[DFT (PBEsol)] CsLuO2 (P63/mmc, #194): hole effective mass (harmonic mean over directions) = 1.067 m_e, polycrystalline shear modulus in the Voigt-Reuss-Hill approximation = 48.38 GPa, isotropic Young's modulus in the Voigt–Reuss–Hill (VRH) scheme = 123.6 GPa, elastic tensor component C11 = 202.6 GPa, elastic tensor component C12 = 57.95 GPa
[DFT (PBEsol)] In2ZnZrN4 (Pm, #6): hole effective mass (harmonic mean over directions) = 0.368 m_e, polycrystalline shear modulus in the Voigt-Reuss-Hill approximation = 48.56 GPa, isotropic Young's modulus in the Voigt–Reuss–Hill (VRH) scheme = 130.5 GPa, Poisson's ratio (Hill) = 0.344, polycrystalline longitudinal sound velocity = 5.678 km s⁻¹
[MVS] K2NaNbO4 (I-4, #82) (remark: doubtful): hole effective mass (harmonic mean over directions) = 4.591 m_e
[HISS] Cs2PuBr6 (P-3m1) (remark: doubtful): hole effective mass (harmonic mean over directions) = 1.773 m_e
[HISS] CuZnAlSe3 (Cm, #8) (remark: doubtful): hole effective mass (harmonic mean over directions) = 0.750 m_e
[TASK] ZnB2SiO6 (R-3) (remark: doubtful): hole effective mass (harmonic mean over directions) = 2.789 m_e
[PBEsol+D4] Li6OTe2 (P-3m1): hole effective mass (harmonic mean over directions) = 0.423 m_e, polycrystalline shear modulus in the Voigt-Reuss-Hill approximation = 23.93 GPa, isotropic Young's modulus in the Voigt–Reuss–Hill (VRH) scheme = 59.17 GPa, elastic tensor component C11 = 77.07 GPa, elastic tensor component C12 = 23.69 GPa
[DFT (PBEsol)] Sr3Ca3SnS8 (R-3m, #166): hole effective mass (harmonic mean over directions) = 0.548 m_e, polycrystalline shear modulus in the Voigt-Reuss-Hill approximation = 31.12 GPa, isotropic Young's modulus in the Voigt–Reuss–Hill (VRH) scheme = 77.36 GPa, elastic tensor component C11 = 87.88 GPa, elastic tensor component C12 = 27.72 GPa
[MS1] Hf2SnS2Se4 (P3m1): hole effective mass (harmonic mean over directions) = 0.286 m_e
[TM] SiC3O8 (C2, #5): hole effective mass (harmonic mean over directions) = 1.737 m_e, enthalpy of mixing ΔH_mix from the P41212 end members SiO2 and CO2 = 24.81 meV/atom
[rVV10] CsLaTe2 (R3m): hole effective mass (harmonic mean over directions) = 0.576 m_e
[DFT (PBEsol)] beta-SrCN2 (R-3m): hole effective mass (harmonic mean over directions) = 0.859 m_e